{"compound": "aqueous [In(CH2N5)2(OH)(H2O)3]", "system": "distorted octahedral, singlet, ligand bound by 2 ring N; ligand, in any protonation state: 5-aminotetrazolate", "method": "ωB97M-V/SMD//B3LYP-D4 with no outer waters", "intrinsic atomic orbital charge on In [e]": 1.52, "mean intrinsic atomic orbital charge per 5-aminotetrazolate ligand [e]": -0.62, "intrinsic atomic orbital charge on the hydroxide ligand [e]": -0.61, "mean intrinsic atomic orbital charge per water ligand [e]": 0.11, "intrinsic atomic orbital charge on the most positive H [e]": 0.433}